Simulation summary

hexagonal boron nitride, B-on-N antisite defect paired with O incorporated on the N sublattice (B$_\text{N}$–O$_\text{N}$), at the measured lattice, charge 0, spin 1/2, about C1 symmetry, nucleus: B with 2 N at 1.44 to 1.46 Å and 1 B at 1.57 Å, 1.57 Å from the atom with the most spin | PBEsol on HSE06 geometries | isotropic ¹¹B hyperfine coupling a: -11.4 MHz | axial ¹¹B hyperfine coupling b (A∥ = a + 2b): 4.47 MHz | quadrupole coupling eQVzz/h of ¹¹B: 4.22 MHz | net spin on the atom (in its Voronoi cell): 0.080 electrons